Calculated properties

Task: estimate the HSE06 result for Mn₃Fe₂Pt (space group P3m1, No. 156) (remark: not the ground state).
Answer: magnetic moment 3.10 μB/atom

Q: What does HSEsol give for TaFeTe₂ (space group P3m1, No. 156) (parallel magnetic moments)?
A: The magnetic moment is 0.25 μB/atom.

Task: estimate the r2SCAN+rVV10 result for cubic CaVO3 (space group Pm-3m).
Answer: magnetic moment 0.19 μB/atom

Q: What does SOGGA give for Ti₃Co₁₃ (space group P6̄m2, No. 187)?
A: The magnetic moment is 0.95 μB/atom.

Task: estimate the r2SCAN result for MgFeCl₆ (space group R3̄, No. 148) (in the ferromagnetic phase).
Answer: magnetic moment 0.50 μB/atom

Q: What does vdW-DF2 give for Li₄FeP₂ (space group Immm, No. 71)?
A: The magnetic moment is 0.36 μB/atom.

Q: What does PBEsol give for Ni₃Au₄ (space group I4/mmm, No. 139) (under uniaxial strain of +2.4% in the [100] direction)?
A: The magnetic moment is 0.13 μB/atom.

Task: estimate the PBEsol result for Cs₂CuNiCl₆ (space group P3̄m1, No. 164) (remark: doubtful: the cell isn't fully relaxed).
Answer: magnetic moment 0.29 μB/atom